Task: estimate the LAK on r²SCAN geometries result for an O atom (bonded to 1 In and 2 Ga; 2.85 Å from the defect) at an O vacancy (charge 0; the missing O was bonded to 2 In, 1 Ga and 1 Zn; nearest metals Zn at 1.5 Å, In at 1.9 Å, Ga at 2.1 Å, In at 3.0 Å and Ga at 3.6 Å) in a-InGaZnO4 obtained at a quenching rate of 3 K ps⁻¹ (remark: such values missed their lab check; a learned potential made the glass; includes a lasting rearrangement of the glass).
Answer: NQCC C_Q for ¹⁷O 4.04 MHz